Computed values

| formula | system | functional | remark | result |
|---|---|---|---|---|
| a-InGaZnO4 obtained at a quenching rate of 270 K ps⁻¹ | O atom (bonded to 1 In, 2 Ga and 1 Zn; 3.05 Å from the defect) at an O vacancy with one H 2.7 Å away (charge -1; as H on metal; the missing O was bonded to 1 In, 1 Ga and 1 Zn; the metals nearest to the vacant site are In at 1.3 Å, Ga at 1.6 Å, Zn at 2.7 Å, In at 3.1 Å and Ga at 3.4 Å) | r2SCAN | not checked against measurements; a learned potential made the glass; metals trap two of the electrons, and in HSE06 such forms are almost never as stable as charge +1; without the cell's charged background, about 0.2 eV higher per unit of positive charge; with the core hole its sign may differ | initial-state oxygen 1s core-electron binding energy minus its mean value in the film without defects 0.40 eV; initial-state O 1s core-level shift (CLS) from the same atom's binding energy in the pristine structure 0.03 eV |
| In-Ga-Zn oxide (amorphous, 3:2:1 metal atomic ratio) | O atom (neighbours Ga at 1.88 Å (which has 5 O), Zn at 1.98 Å (4 O), In at 2.12 Å (6 O), Ga at 2.22 Å (5 O)), sample 4, generated by quenching, no defect introduced | r2SCAN | not checked against measurements; a learned potential made the glass | initial-state oxygen 1s core-electron binding energy minus its mean value in the film without defects -0.09 eV |
| a-In-Zn-O (cation ratio In:Zn = 2:1) | O atom (bonded to 3 In and 1 Zn; 1.78 Å from the defect) at interstitial H (charge -1; as a hydroxyl; nearest metals Zn at 2.4 Å, In at 2.6 Å, In at 2.7 Å, Zn at 2.8 Å and In at 2.9 Å) | r2SCAN | not checked against measurements; a learned potential made the glass; it may ionize in a larger cell; metals trap two of the electrons, and in HSE06 such forms are almost never as stable as charge +1; includes a lasting rearrangement of the glass; without the cell's charged background, about 0.2 eV higher per unit of positive charge; with the core hole its sign may differ | initial-state oxygen 1s core-electron binding energy minus its mean value in the film without defects -0.03 eV; initial-state O 1s core-level shift (CLS) from the same atom's binding energy in the pristine structure 0.20 eV |
| amorphous In-Ga-Zn oxide (In:Ga:Zn = 2:1:3) | O atom (bonded to 1 In and 3 Zn; 2.68 Å from the defect) at interstitial H (charge -1; as a hydroxyl; nearest metals Zn at 2.3 Å, Zn at 2.4 Å, Zn at 2.5 Å, Zn at 2.6 Å and In at 2.8 Å) | r2SCAN | not checked against measurements; a learned potential made the glass; metals trap two of the electrons, and in HSE06 such forms are almost never as stable as charge +1; includes a lasting rearrangement of the glass; without the cell's charged background, about 0.2 eV higher per unit of positive charge; with the core hole its sign may differ | initial-state oxygen 1s core-electron binding energy minus its mean value in the film without defects 0.07 eV; initial-state O 1s core-level shift (CLS) from the same atom's binding energy in the pristine structure -0.43 eV |
| a-In-Ga-O (cation ratio In:Ga = 1:5) | O atom (bonded to 3 Ga; 3.06 Å from the defect) (the lower in shift of 2 such) at an O vacancy (charge 0; the missing O was bonded to 1 In and 2 Ga; nearest metals In at 1.8 Å, Ga at 1.8 Å, Ga at 3.0 Å, Ga at 3.1 Å and Ga at 3.5 Å) | r2SCAN | not checked against measurements; a learned potential made the glass; with the core hole its sign may differ | initial-state oxygen 1s core-electron binding energy minus its mean value in the film without defects 0.15 eV; initial-state O 1s core-level shift (CLS) from the same atom's binding energy in the pristine structure -0.04 eV |
| In-Ga-Zn oxide (amorphous, 2:3:1 metal atomic ratio) | O atom (neighbours Ga at 1.84 Å (which has 4 O), In at 2.17 Å (5 O), In at 2.45 Å (5 O), In at 2.47 Å (6 O); 2.49 Å from the defect) at an O vacancy holding two H (charge 0; as two H on metals; the missing O was bonded to 1 In and 2 Ga; nearest metals Ga at 1.8 Å, In at 2.2 Å, Ga at 2.4 Å, Ga at 3.4 Å and Ga at 3.8 Å) | r2SCAN | not checked against measurements; a learned potential made the glass; with the core hole its sign may differ | initial-state oxygen 1s core-electron binding energy minus its mean value in the film without defects -0.16 eV; initial-state O 1s core-level shift (CLS) from the same atom's binding energy in the pristine structure -0.46 eV |
| a-Ga-Zn-O (cation ratio Ga:Zn = 2:1) | O atom (bonded to 2 Ga and 2 Zn; to 1 Ga and 2 Zn without the defect; 2.75 Å from the defect) at interstitial H (charge -1; as H on metal; nearest metals Ga at 1.6 Å, Zn at 1.8 Å, Ga at 3.0 Å, Ga at 3.1 Å and Ga at 3.2 Å) | r2SCAN | not checked against measurements; a learned potential made the glass; usually not the lowest form at this charge; includes a lasting rearrangement of the glass; without the cell's charged background, about 0.2 eV higher per unit of positive charge; with the core hole its sign may differ | initial-state oxygen 1s core-electron binding energy minus its mean value in the film without defects -0.59 eV; initial-state O 1s core-level shift (CLS) from the same atom's binding energy in the pristine structure -0.11 eV |
| a-In-Ga-O (cation ratio In:Ga = 1:2) | O atom (neighbours Ga at 1.85 Å (which has 4 O), Ga at 1.92 Å (4 O), In at 2.11 Å (5 O); 2.26 Å from the defect) at an O vacancy (charge +2; the missing O was bonded to 1 In and 2 Ga; nearest metals Ga at 2.0 Å, Ga at 2.3 Å, In at 2.5 Å, Ga at 2.9 Å and Ga at 3.1 Å) | r2SCAN | not checked against measurements; a learned potential made the glass; without the cell's charged background, about 0.2 eV higher per unit of positive charge; with the core hole its sign may differ | initial-state oxygen 1s core-electron binding energy minus its mean value in the film without defects 0.53 eV; initial-state O 1s core-level shift (CLS) from the same atom's binding energy in the pristine structure 1.03 eV |
| amorphous In-Ga oxide (In:Ga = 1:1) | O atom (bonded to 1 In and 2 Ga; to 2 In and 2 Ga without the defect; 2.60 Å from the defect) at an O vacancy (charge +2; the missing O was bonded to 3 In and 1 Ga; nearest metals In at 2.1 Å, Ga at 2.2 Å, In at 2.3 Å, In at 2.6 Å and Ga at 3.4 Å) | r2SCAN | not checked against measurements; a learned potential made the glass; without the cell's charged background, about 0.2 eV higher per unit of positive charge; with the core hole its sign may differ | initial-state oxygen 1s core-electron binding energy minus its mean value in the film without defects 0.67 eV; initial-state O 1s core-level shift (CLS) from the same atom's binding energy in the pristine structure 0.49 eV |